DFT results

Task: estimate the G0W0@r2SCAN, with spin-orbit coupling where it matters, at 300 K result for CdGe₂Se (Pmn2₁) (start: r²SCAN, carriers: electrons).
Answer: m*_DOS (electrons, G0W0) 0.06 m₀

Q: What does G0W0@r2SCAN, with spin-orbit coupling where it matters, at 300 K give for PdSiS (P2₁3)?
A: The m*_DOS (electrons, G0W0) is 4.10 m₀.

Task: estimate the G0W0@r2SCAN, with spin-orbit coupling where it matters, at 300 K result for ordered Hg₀.₅Zn₀.₅Te (I4̄2d) (start: r²SCAN, carriers: electrons).
Answer: m*_DOS (electrons, G0W0) 0.06 m₀

Q: What does G0W0@r2SCAN, with spin-orbit coupling where it matters, at 300 K give for K₂Pd₃Te₄ (Fddd) (start: r²SCAN, carriers: electrons)?
A: The m*_DOS (electrons, G0W0) is 1.40 m₀.

Q: What does G0W0@r2SCAN, with spin-orbit coupling where it matters, at 300 K give for PtS₂ (P6₃mc)?
A: The m*_DOS (electrons, G0W0) is 1.28 m₀.

Task: estimate the G0W0@r2SCAN, with spin-orbit coupling where it matters, at 300 K result for Ca₂HfSnN₄ (R3̄m) (start: r²SCAN, carriers: electrons).
Answer: m*_DOS (electrons, G0W0) 1.29 m₀

Q: What does G0W0@r2SCAN, with spin-orbit coupling where it matters, at 300 K give for Ga₂GeSe (Pna2₁) (start: r²SCAN, carriers: electrons)?
A: The m*_DOS (electrons, G0W0) is 0.07 m₀.

Task: estimate the G0W0@r2SCAN, with spin-orbit coupling where it matters, at 300 K result for MgSc2S4 (Fd-3m).
Answer: m*_DOS (electrons, G0W0) 0.54 m₀

Task: estimate the G0W0@r2SCAN, with spin-orbit coupling where it matters, at 300 K result for MgCdInAsSe₂ (P3m1) (start: r²SCAN, carriers: electrons).
Answer: m*_DOS (electrons, G0W0) 0.10 m₀